First-principles data

We ran DFT-HSE06 on an O-vacancy–2H complex near the interface of an orthorhombic HfO₂(100) layer on amorphous SiO₂ (0.7 Å beyond interface 1, inside orthorhombic HfO₂) (remark: one site in one model; the passivant doesn't stay bonded at the defect; its depth differs with its charge; this method missed its lab check) and found that its ε(+4/+2) − E_VBM (orthorhombic HfO₂) is 2.50 eV.